Computed values

At the RPBE+D3 level, the (100) surface of stishovite (SiO2) in P42/mnm (8.4 Å film) shows an electron affinity χ of 3.86 eV. Experimentally, SiO2 (amorphous) has an electron affinity of 0.9 eV (300 K, approximate).
According to r2SCAN+D3(BJ), MoNbS$_{2}$Se$_{2}$ in Pm has a volume of 20.0 Å^3/atom.
At the revPBE level, a neutral vacant selenium site in a sheet of GeSe (36-atom supercell, Se-rich conditions) (remark: doubtful: it includes the strain energy of another functional's geometry) shows a formation energy of 1.54 eV.
According to SevenNet-0 (machine-learned potential), AgCuCl2 in P3m1 has a bulk modulus B$_{0}$ of 43 GPa.
At the PBE level, the (11$\bar{2}$0) surface of PbCaS$_{2}$ in R$\bar{3}$m (8.1 Å slab) shows an electron affinity χ of 2.51 eV.
At the LDA level, a sheet of LiC12 in P6/mmm (1 layer) shows a density of states at the Fermi energy of 0.190 states/eV per atom.
At the PBE level, HfTiSi8C10 in Cm shows an electron band mass of 0.39 m0.
According to HSE06, Ga2AlInAs2BiSb in Pm (remark: doubtful: it includes the strain energy of another functional's geometry) has an excess enthalpy over a mechanical mixture of Pm Ga$_{2}$AlInAs$_{2}$Sb$_{2}$ and Pm Ga$_{2}$AlInAs$_{2}$Bi$_{2}$ of 8.221 meV atom⁻¹.
At the HSE06 level, Sb substituting for P in a sheet of P (under +0.8% of biaxial strain in its plane, 12.5% Sb) (remark: doubtful) shows an ionisation energy of 5.12 eV.
At the optB88-vdW level, a two-dimensional (2D) nanosheet of Hf$_{2}$TiS$_{6}$ shows an electron affinity χ of 5.91 eV.
At the PBEsol level, silicon substituting for carbon in TiHf$_{2}$CN$_{2}$ in P3m1 (1 in every 4 substituted) shows a substitutional energy of 3.55 eV.
According to HSE06@PBE, the (11$\bar{2}$0) surface of YAlO$_{3}$ in P3m1 (9.9 Å slab) has a theoretical band gap of 4.39 eV.
At the PBEsol level, a film with its surfaces parallel to the (100) planes of Pd$_{2}$CaAs$_{2}$ (roughly 9 angstroms thick, using the ordered phase's crystallographic axes, outermost arsenic atoms replaced by phosphorus) shows a work function of 4.08 eV.
According to PBE, the (10$\bar{1}$0) surface of Nb$_{2}$TiCN$_{2}$ in P$\bar{3}$m1 (8.1 Å slab) has a work function of 3.97 eV.
According to PBE, the (11$\bar{2}$0) surface of Cs$_{2}$O in R$\bar{3}$m (8.5 Å slab) has a surface energy σ of 0.13 J/m^2.
According to PBEsol, Sn$_{2}$Pb$_{2}$RbCsO$_{7}$ in P3 has a lattice parameter a of 6.171 Å and a lattice constant c of 8.696 Å.